Computed values

With DFT-r2SCAN, we obtain for In3Ga2P3As2 in Imm2 (remark: doubtful: it includes the strain energy of another functional's geometry) a ΔEf of -0.39 eV per atom. Calculations on Ta2NbSbO10 in Amm2 with DFT-PBE yield a ΔEf of -2.33 eV per atom. In experiments on ZnAl2O4 (Fd-3m), the formation enthalpy is -2071.1 kJ/mol (cubic, 298 K). Calculations on gahnite (zinc aluminate) with DFT-PBEsol yield a ΔEf of -2.70 eV per atom. With DFT-PBEsol, we obtain for BaGa2Al2 in C2/m a ΔEf of -0.36 eV per atom. Calculations on WGeSi in P4/mmm with SevenNet-l3i5 (machine-learned potential) yield a ΔEf of -0.12 eV per atom. Calculations on ZrB12 (zirconium dodecaboride) in Fm-3m with PET-OMat-S (machine-learned potential) yield a ΔEf of -0.21 eV per atom. Calculations on Zn5Sn in R32 with DFT-PBE yield a ΔEf of 0.09 eV per atom. Calculations on PdNi7Si8 in Pm with MACE-MPA-0 (machine-learned potential) yield a ΔEf of -0.50 eV per atom. Calculations on MnCoNiSi in F-43m with rVV10 yield a ΔEf of -0.30 eV per atom. Calculations on Co2PtNiAs2 in P-62m with DFT-PBE yield a ΔEf of -0.06 eV per atom. Calculations on Lu3ScAg4 in Im-3m with vdW-DF2 (remark: doubtful: it includes the strain energy of another functional's geometry) yield a ΔEf of -0.28 eV per atom. With DFT-PBEsol, we obtain for ScBa2NbO6 in P4/mmm a ΔEf of -3.17 eV per atom. Calculations on Ga2AlP3 in Cm with DFT-PBEsol yield a ΔEf of -0.46 eV per atom. With DFT (LDA), we obtain for YScGaN3 in Imm2 (remark: doubtful: it includes the strain energy of another functional's geometry) a ΔEf of -1.46 eV per atom. With revTPSS, we obtain for Mg2AgSn2 in I41/amd (remark: doubtful: it includes the strain energy of another functional's geometry) a ΔEf of -0.11 eV per atom. Calculations on inverse spinel MgGa2O4 in Imma with DFT-r2SCAN (remark: doubtful: it includes the strain energy of another functional's geometry) yield a ΔEf of -2.42 eV per atom. Calculations on SnCdZn4O6 in R3 with PW91 (remark: doubtful: it includes the strain energy of another functional's geometry) yield a ΔEf of -1.28 eV per atom. With DFT-PBE, we obtain for AuSbSe2 in R3m (remark: doubtful: it includes the strain energy of another functional's geometry) a ΔEf of -0.02 eV per atom. With WC, we obtain for Hf2ZrCr2N5 in I4/mmm (remark: doubtful: it includes the strain energy of another functional's geometry) a ΔEf of -1.34 eV per atom. Calculations on HfZrS4 in Pmmn with DFT-PBE yield a ΔEf of -1.34 eV per atom. With DFT-PBE, we obtain for MoOBr in F-43m (remark: not the ground state) a ΔEf of -0.84 eV per atom. Calculations on LuRu5 in P6/mmm with MACE-MPA-0 (machine-learned potential) yield a ΔEf of 0.13 eV per atom. Calculations on Ta3SbO10 in P4mm with SevenNet-l3i5 (machine-learned potential) yield a ΔEf of -2.32 eV per atom. When WO3 (monoclinic, P21/c) is measured, the formation enthalpy is -842.7 kJ/mol (298 K). Calculations on WO3 (tungsten trioxide) in Cmcm with DFT-r2SCAN yield a ΔEf of -2.31 eV per atom. Calculations on Sc2InGaO6 in P-3m1 with DFT-r2SCAN (remark: doubtful: it includes the strain energy of another functional's geometry) yield a ΔEf of -2.73 eV per atom. With DFT-PBE, we obtain for Bi2BAlO6 in P4/mmm a ΔEf of -1.52 eV per atom. Calculations on wurtzite Si0.5Ge0.5 in P63mc with PW91 (remark: doubtful: it includes the strain energy of another functional's geometry) yield a ΔEf of 0.04 eV per atom. Calculations on Ga2AlN2P in P3m1 with DFT-PBEsol yield a ΔEf of -0.55 eV per atom. Calculations on SnMoTe4 in P2/m with SCAN (remark: doubtful: it includes the strain energy of another functional's geometry) yield a ΔEf of -0.03 eV per atom. Calculations on LiAgCo2O4 in C2/m with DFT-r2SCAN (remark: doubtful: it includes the strain energy of another functional's geometry) yield a ΔEf of -1.24 eV per atom. Calculations on PdCoSi4 in R-3m with vdW-DF-cx (remark: doubtful: it includes the strain energy of another functional's geometry) yield a ΔEf of -0.36 eV per atom. In the lab, SiC (phase not stated) shows a formation enthalpy of -65.3 kJ/mol (298 K, marked uncertain). With BLYP, we obtain for wurtzite silicon carbide (started as wurtzite) (remark: doubtful: it includes the strain energy of another functional's geometry) a ΔEf of -0.28 eV per atom.